{"formula": "intermetallic Au₆In₄SnBi", "sg": "C2/m", "case": "-3.6% biaxial strain in (010), no Poisson relaxation", "xc": "PBE", "remark": "doubtful: a control may not isolate what it is meant to, or may not be quite as described", "average nearest-neighbor distance [Å]": 2.812, "d_min(Au–first shell) [Å]": 2.755, "longest Au–neighbour distance in the first coordination sphere [Å]": 3.410}
{"formula": "Sc₂YAlN₄ (scandium yttrium aluminum nitride)", "sg": "P4/mmm", "xc": "PBEsol", "calculated density [g/cm^3]": 4.721, "average nearest-neighbor distance [Å]": 2.093, "unit-cell parameter a [Å]": 3.230, "c-axis length [Å]": 8.827, "average Y-site bond length (6 nearest neighbors) [Å]": 2.327}
{"formula": "W2S3Se", "sg": "Cm", "case": "+1% biaxial strain in the (100) plane", "xc": "PBE0", "theoretical direct band gap [eV]": 2.772}
{"formula": "ordered Sc₀.₇₅In₀.₂₅N", "sg": "C2/c", "xc": "PBE", "remark": "doubtful: it includes the strain energy of another functional's geometry", "E_f [eV/atom]": -1.54}
{"formula": "ordered W₀.₅Mo₀.₅N", "sg": "P3̄m1", "xc": "optB88-vdW", "N(E) within ~0.2 eV of EF [states/eV per atom]": 0.465, "average Fermi velocity [10⁵ m/s]": 7.002}
{"formula": "Sc2ZnO4", "sg": "Fd-3m", "xc": "PBE", "directionally averaged hole effective mass (harmonic mean) [m0]": 0.961}
{"formula": "In2AlGaS6", "sg": "R3", "xc": "PBE", "theoretical energy band gap [eV]": 0.96}
{"formula": "Dy₈Fe₂Rh₃B₁₂ (dysprosium iron rhodium boride)", "sg": "C2/m", "xc": "PBE", "E_f [eV/atom]": -0.35}